| Formula | Symmetry | Case | Functional | Remark | Result | experiment |
|---|---|---|---|---|---|---|
| Cs<sub>2</sub>NiCl<sub>5</sub> | I4mm, no. 107 | - | HSE06 | - | volume per atom 34.6 Å3/atom | - |
| CaBi | P4/mmm, no. 123 | (110) surface plane, 13.1 Å thick | BEEF-vdW | - | DOS near E<sub>F</sub> (about ±0.2 eV) 0.508 states/eV per atom | - |
| Mn2FeAl3 | P4/mmm | Pb substituting for Al (13-fold site), 1 in 12 | r²SCAN+rVV10 | doubtful: it includes the strain energy of another functional's geometry | ΔE<sub>sub</sub> 2.77 eV | - |
| Au<sub>3</sub>In<sub>4</sub>Sb<sub>2</sub> | Immm, no. 71 | (100) surface plane, 9.3 Å thick | optB88-vdW | doubtful: it includes the strain energy of another functional's geometry | γ<sub>surf</sub> 0.57 J/m² | - |
| ferroelectric LiNbO3 | R3c | Pt substituting for Li, 1 in 14 | PET-OMat-S (machine-learned potential) | - | ΔE<sub>sub</sub> 6.15 eV | - |
| Au7AgIn2Sb2 | I4/mmm | P substituting for Sb, 1 in 4 | PBEsol | - | DOS near E<sub>F</sub> (about ±0.4 eV) 0.378 states/eV per atom | - |
| NiB | Pnma | - | r²SCAN | - | mass density 7.285 g/cm3; mean NN distance 1.947 Å; unit-cell parameter a 5.453 Å; cell length b 2.957 Å; unit-cell edge length c 3.930 Å; mean interatomic distance between nickel and its 7 nearest neighbouring atoms 2.141 Å | NiB (CrB type, Cmcm): density 7.13 g/cm³ |
| Y<sub>4</sub>Au<sub>3</sub>Al | Pmm2, no. 25 | - | r²SCAN | - | unit-cell parameter a 3.775 Å; cell length b 4.569 Å; unit-cell edge length c 11.17 Å | - |
| KIrF<sub>6</sub> | - | (11-20)-oriented film, roughly 8 angstroms thick, using the ordered phase's crystallographic axes, outermost fluorine atoms replaced by chlorine | PBEsol | - | mean NN distance 2.079 Å; separation of the outermost nuclei along the surface normal 7.586 Å; nearest-neighbour separation between a substitutional atom and the host film 2.230 Å | - |
| Cs2CeCl6(0001) surface | P-3m1 | 12.0 Å thick layer | HSE06 | - | computed minimum direct band gap 3.464 eV | - |
| HfTaC<sub>2</sub> | P4/nmm, no. 129 | (101) surface plane, 9.0 Å thick | r²SCAN+SOC | - | work function 4.30 eV | - |
| CoGa<sub>2</sub> | Cmcm, no. 63 | (001) surface plane, 12.1 Å thick | PBEsol | - | DOS near E<sub>F</sub> (about ±0.2 eV) 0.564 states/eV per atom | - |
| InGa5N4As2 | Cm | neutral N-on-As antisite (next to 3 Ga and 1 In), 36-atom cell | r²SCAN+D3(BJ)-ATM | - | DOS near E<sub>F</sub> (about ±0.4 eV) 0.034 states/eV per atom | - |
| CuAl<sub>5</sub> | - | (110)-oriented film, approx. thickness: 9 Å, orientation: {111} (parent cubic basis), substitution: In for outermost Al | HSEsol | doubtful | DOS near E<sub>F</sub> (about ±0.2 eV) 0.309 states/eV per atom | - |
| Ti<sub>3</sub>NbRu<sub>4</sub> | P4/mmm, no. 123 | neutral interstitial B atom, 32-atom supercell | HSE06 | - | DOS near E<sub>F</sub> (about ±0.4 eV) 0.193 states/eV per atom | - |
| stannite Cu2HgSnSe4 | I-42m | Si substituting for Cu, 1 in 8 | PBEsol | - | ΔE<sub>sub</sub> 1.73 eV | - |
| Co<sub>5</sub>Si | P4/mmm, no. 123 | (110) surface plane, 3.6 Å thick | PBEsol | - | work function 4.75 eV | - |
| Zn4SiGe3O12 | R3 | - | r²SCAN | - | direction-averaged hole mass m<sub>h</sub> (harmonic mean) 2.374 m_e; mixing enthalpy with respect to R3c ZnGeO<sub>3</sub> and R3c ZnSiO<sub>3</sub> 5.633 meV atom⁻¹ | - |
| MnTiVS<sub>4</sub> | Cm, no. 8 | (010) surface plane, 6.5 Å thick | r²SCAN | - | computed energy gap 0.30 eV | - |
| Sn2Si5 | P1 | P substituting for Si (site 7 of 10), 1 in 20 | PET-MAD-S 1.6 (machine-learned potential) | - | ΔE<sub>sub</sub> 0.25 eV | - |
| YbPdZn | - | (001)-oriented film, around 8 angstroms thick, outermost ytterbium swapped out for cerium | TM | 4f moments left out | spin polarisation near the Fermi level 34.76 %; highest spin moment of any atom 1.030 μ_B | - |
| GaAl6As6Sb | R3m | - | PBEsol | - | computed energy separation between the highest filled and lowest empty states 0.162 eV | - |
| Ti<sub>4</sub>Mo | P2<sub>1</sub>/m, no. 11 | (010) surface plane, 6.5 Å thick | HSE06 | - | work function 4.33 eV | - |
| Cs3Rb2CuSb2 | R-3m | neutral Sb vacancy, 32-atom cell | r²SCAN+rVV10 | - | total spin magnetic moment of the cell 1 μ_B; highest spin moment of any atom 0.063 μ_B | - |
| YGe | I4<sub>1</sub>/amd, no. 141 | (001) surface plane, 10.6 Å thick | MVS | - | DOS near E<sub>F</sub> (about ±0.2 eV) 0.668 states/eV per atom | - |
| Ta<sub>8</sub>Co<sub>3</sub>NiAl<sub>12</sub> | R-3m, no. 166 | - | BEEF-vdW | - | DOS near E<sub>F</sub> (about ±0.4 eV) 0.760 states/eV per atom; mixing enthalpy with respect to R-3m Ta<sub>2</sub>NiAl<sub>3</sub> and R-3m Ta<sub>2</sub>CoAl<sub>3</sub> 1.251 meV atom⁻¹ | - |
| Ca<sub>2</sub>Au<sub>2</sub>AsSb | P3m1, no. 156 | (11-20) surface plane, 4.5 Å thick | HSE06 | - | electron affinity 2.89 eV | - |
| Ti<sub>2</sub>WNi | P4/mmm, no. 123 | (110) surface plane, 4.4 Å thick | LDA | doubtful: it includes the strain energy of another functional's geometry | γ<sub>surf</sub> 2.62 J/m² | - |
| Si<sub>2</sub>CGe | C2/m, no. 12 | (010) surface plane, 8.8 Å thick | PBEsol | - | work function 4.51 eV | - |
| Mn<sub>2</sub>IrCo<sub>3</sub>Ga<sub>2</sub> | P-4m2, no. 115 | neutral Co antisite on the Mn site, 32-atom supercell | r²SCAN | - | DOS near E<sub>F</sub> (about ±0.4 eV) 0.645 states/eV per atom; spin polarisation near the Fermi level -3.80 %; total spin magnetic moment of the cell 37.3 μ_B; highest spin moment of any atom 3.292 μ_B | - |
| ZrNiGe | P63mc | (11-20) surface, 8.1 Å film | r²SCAN+rVV10 | - | γ<sub>surf</sub> 2.47 J/m² | - |
| BaPbTi2O6 | Amm2 | neutral Pb-on-Ti antisite, 30-atom cell | PBEsol | - | average outward displacement of the defect's nearest neighbors 0.143 Å; maximum change in position of a host atom 0.204 Å | - |